DFT results

GW (G₀W₀@r²SCAN) gives rhombohedral ZnIn₄As₄Se (space group R3m) a calculated lowest direct band-gap energy E_dir of 0.608 eV.

GGA-PBEsol predicts that tetragonal ordered Mo₀.₇₅W₀.₂₅O₃ (space group P4) (remark: doubtful) has an orientationally averaged electronic relative permittivity ε_r,∞ of 8.364 and an orientationally averaged refractive index in the long-wavelength limit of 2.892.

r²SCAN predicts that hexagonal BaPdGa (space group P6̄m2) has a minimum optical phonon frequency ω_min at the Γ point (imaginary modes negative) of 71.25 1/cm, a phonon-limited basal-plane resistivity at room temperature of 38.41 uOhm cm, a c-axis electron-phonon resistivity at room temperature of 70.08 uOhm cm, an e-ph coupling constant of 0.719 and an electron mean free path λ (300 K) of 3.886 nm.

GGA-PBEsol gives trigonal ordered AlP₀.₅Sb₀.₅ (space group P3m1) (at 4 gigapascals) a V/N of 23 Å³ per atom.

MACE-MPA-0 (machine-learned potential) gives alpha-MoB (+0.75% [110]/[001] shear strain) an E_strained − E_unstrained of 0.436 meV/atom and a shear stress of 1.804 GPa.

HSE06 gives orthorhombic TaNbV₂O₁₀ (space group Amm2) an E_f of -2.5 eV per atom.

GGA-PBEsol gives orthorhombic Eu₂Fe₄AsP₃ (space group Amm2) a density of 7.841 g/cc, an average nearest-neighbor distance of 2.353 Å, a lattice constant a of 5.403 Å, a lattice constant b of 5.400 Å, a unit-cell parameter c of 10.09 Å and an average of the 4 shortest interatomic distances from the Fe site of 2.206 Å.

GGA-PBEsol predicts that rhombohedral Ca₂Pd₃Ge (space group R3̄m) has an average DOS within approximately ±0.2 eV of the Fermi level of 0.342 states/eV per atom, a direction-averaged Drude plasma frequency of 4.227 eV, a ħω_p,ab of 3.442 eV, a ħω_p,c of 5.469 eV, a direction-averaged ρλ of 19.20 10⁻¹⁶ Ω m² and a resistivity–mean free path product in the basal plane of 26.50 10⁻¹⁶ Ω m².

SG4 gives hexagonal MgLaCu₂ (space group P6₃/mmc) an average DOS within approximately ±0.2 eV of the Fermi level of 0.825 states/eV per atom.

SevenNet-0 (machine-learned potential) predicts that tetragonal Sr₂ScO₄ (space group I4/mmm) has an E_f of -2.8 eV per atom.

PET-MAD-S 1.6+D3(BJ) (machine-learned potential) predicts that orthorhombic Al₂SnO₅ (space group Cmcm) has a minimum optical phonon frequency ω_min at the Γ point (imaginary modes negative) of 126.1 1/cm.

HSE06 gives tetragonal BaGaInS₄ (space group P4/nbm) a calculated lowest direct band-gap energy E_dir of 3.835 eV.

r²SCAN predicts that monoclinic Ca₄TeSBr₂ (space group P2/m) has a V/N of 27 Å³ per atom.

GGA-PBEsol predicts that cubic LiScIrP (space group F4̄3m) (remark: doubtful: the gap is so narrow that the bands may be inverted) has a directional harmonic mean hole mass ⟨1/m_h*⟩⁻¹ of 0.300 m₀.

r²SCAN predicts that hexagonal LaCd₅ (space group P6/mmm) (lattice fixed to that of LaAg₅) has an average DOS within approximately ±0.2 eV of the Fermi level of 0.377 states/eV per atom, a direction-averaged Drude plasma frequency of 4.128 eV, a ħω_p,ab of 3.863 eV, a ħω_p,c of 4.612 eV, a direction-averaged ρλ of 18.82 10⁻¹⁶ Ω m² and a resistivity–mean free path product in the basal plane of 21.34 10⁻¹⁶ Ω m².

GGA-PBEsol gives CuSi2P3 (space group Imm2) (-1% biaxial strain in the (100) plane) a V/N of 17 Å³ per atom.

PET-MAD-S 1.6+D3(BJ) (machine-learned potential) gives tetragonal BeZnSn₂N₄ (space group I4̄) a minimum optical phonon frequency ω_min at the Γ point (imaginary modes negative) of 156.2 1/cm.

GGA-PBEsol gives rhombohedral Sc₃InGaN₅ (space group R3m) (remark: without LO-TO splitting) a top zone-centre optical mode of 642 1/cm.

PET-OMat-S (machine-learned potential) predicts that V3Cr (space group P4/mmm) (remark: without LO-TO splitting) has a top zone-centre optical mode of 296 1/cm.

HSE06 predicts that trigonal RuIr₂Si₂ (space group P3̄m1) has a K_0 of 264 GPa.

LDA predicts that B2 InPd has a V/N of 17 Å³ per atom.

MS1 predicts that monoclinic CsRbLi₂BrCl₃ (space group Cm) has a calculated bandgap of 5.4 eV.

TASK predicts that rhombohedral MgPtO₃ (space group R3c) has a directional harmonic mean hole mass ⟨1/m_h*⟩⁻¹ of 1.656 m₀.

rMS-RPBEl gives Ga5As2Sb3 (space group R3m) (remark: doubtful: it includes the strain energy of another functional's geometry) an E_f of -0.2 eV per atom.